{"compound": "Zn in place of Ge or Si at the interface of Si0.5Ge0.5 on Si(110)", "system": "1.19×10¹⁴ per cm²", "method": "HSE06", "remark": "the alloy is an ordered stand-in", "segregation energy from bulk Si [eV]": -0.53, "E_seg (relative to bulk Si0.5Ge0.5) [eV]": 0.05, "partitioning energy (bulk Si0.5Ge0.5 minus bulk Si) [eV]": -0.57}
{"compound": "Ag3Sn(100)/niobium disilicide (10-10) junction", "method": "r2SCAN+rVV10", "ideal work of separation (W_sep) [J m-2]": 2.08, "shortest distance across the interface [Å]": 2.50, "Φ(film) − Φ(substrate) [eV]": 0.91}
{"compound": "LaMg(110)/HgCdTe2(100) [zincblende (110)] junction", "method": "r2SCAN+rVV10", "shortest distance across the interface [Å]": 2.86, "interfacial dipole shift [eV]": -1.05}
{"compound": "potassium lutetium sulfide (10-14)/lead(II) oxide (100) junction", "method": "r2SCAN+rVV10", "ideal work of separation (W_sep) [J m-2]": 0.32, "shortest distance across the interface [Å]": 3.42, "interfacial dipole shift [eV]": -0.10}